Compound; Space group; System; Theory; Result
Sn2(BF4)F3; Pnma; -; r²SCAN and r²SCAN+rVV10; static dielectric constant ε0 13.0
orthorhombic Y4Sb3Te; Pmmm, no. 47; -; PBEsol with spin–orbit coupling; "critical temperature for superconductivity with Coulomb parameter μ* = 0.10 0.00 K; critical temperature for superconductivity with Coulomb parameter μ* = 0.16 0.00 K"
stannite CuZn2InS4; I-42m; -; DFT-r2SCAN; "mean on-site interatomic force constant (IFC) for Cu 60 N/m; mean on-site interatomic force constant (IFC) for Zn 105 N/m; mean on-site interatomic force constant (IFC) for In 164 N/m; mean on-site interatomic force constant (IFC) for S 151 N/m"
triclinic LiCdBO3; P-1, no. 2; at T = 300 K; DFT-r2SCAN; "median mean free path of heat carriers 84 nm; κ-weighted median phonon speed 2.8 km s⁻¹; median relaxation time τ of the heat carriers 27 ps"